r2SCAN+rVV10 run on potassium cuprate(III) (Cmcm) finished: magnetic moment = 0.0 Bohr magnetons per atom
PBEsol run on Lu₂YS₄ (C2/m) finished: magnetic moment = 0.0 Bohr magnetons per atom
r²SCAN run on TlBiSiTe4 (I222) finished: magnetic moment = 0.0 Bohr magnetons per atom
r2SCAN+rVV10 run on Li₃InTe₂I₂ (P4/mmm) finished: magnetic moment = 0.0 Bohr magnetons per atom
r2SCAN+rVV10 run on LiSr(CO₃)F (P6̄) finished: magnetic moment = 0.0 Bohr magnetons per atom
r²SCAN run on InZrS₂ (R3̄m) finished: magnetic moment = 0.0 Bohr magnetons per atom
r²SCAN run on Sr₂LaAlO₅ (Pna2₁) finished: magnetic moment = 0.0 Bohr magnetons per atom
r²SCAN run on BaIrSiP3 (Cmcm) finished: magnetic moment = 0.0 Bohr magnetons per atom
r²SCAN run on Os₂BeSi (P4/mmm) finished: magnetic moment = 0.0 Bohr magnetons per atom
r²SCAN run on Ni₇Ga₉ (P3̄m1) finished: magnetic moment = 0.0 Bohr magnetons per atom
PBEsol run on KPd₃Bi₄ (P3̄m1) finished: magnetic moment = 0.0 Bohr magnetons per atom
r²SCAN run on LaAgH₂ (Cmcm) finished: magnetic moment = 0.0 Bohr magnetons per atom